When CaMg<sub>14</sub>Si (Amm2) is calculated with r2SCAN meta-GGA, the average Bader volume per Ca atom is 15.3 Å3, the average Bader volume per Mg atom is 20.5 Å3 and the average Bader volume per Si atom is 45.4 Å3.
When V(SO4)2 (P1) is calculated with r²SCAN+U, the average Bader volume per V atom is 7.0 Å3, the average Bader volume per S atom is 3.6 Å3 and the average Bader volume per O atom is 15.0 Å3.
When CrNi6Ga (P4/mmm) is calculated with r2SCAN meta-GGA, the average Bader volume per Cr atom is 9.6 Å3, the average Bader volume per Ni atom is 11.2 Å3 and the average Bader volume per Ga atom is 11.0 Å3.
We ran r²SCAN+rVV10 on C<sub>34</sub>H<sub>32</sub>N<sub>2</sub>O<sub>4</sub> (P-1) and found that its average Bader volume per C atom is 9.9 Å3, its average Bader volume per H atom is 5.7 Å3, its average Bader volume per O atom is 17.6 Å3 and its average Bader volume per N atom is 13.6 Å3.
When L12 Pd<sub>3</sub>Cu is calculated with r2SCAN meta-GGA, the average Bader volume per Pd atom is 15.1 Å3 and the average Bader volume per Cu atom is 11.1 Å3.
When RbAu(SO<sub>4</sub>)<sub>2</sub> (P-1) is calculated with r2SCAN meta-GGA, the average Bader volume per Rb atom is 25.7 Å3, the average Bader volume per Au atom is 19.7 Å3, the average Bader volume per S atom is 3.7 Å3 and the average Bader volume per O atom is 15.7 Å3.
When Ba<sub>3</sub>(PSe<sub>4</sub>)(PO<sub>4</sub>) (P-1) is calculated with r2SCAN meta-GGA, the average Bader volume per Ba atom is 26.2 Å3, the average Bader volume per P atom is 8.6 Å3, the average Bader volume per O atom is 16.2 Å3 and the average Bader volume per Se atom is 35.0 Å3.
We ran r²SCAN+rVV10 on C<sub>14</sub>H<sub>12</sub>CoF<sub>2</sub>O<sub>6</sub> (P2<sub>1</sub>/c) and found that its average Bader volume per Co atom is 9.1 Å3, its average Bader volume per H atom is 5.2 Å3, its average Bader volume per C atom is 9.7 Å3, its average Bader volume per O atom is 15.0 Å3 and its average Bader volume per F atom is 16.5 Å3.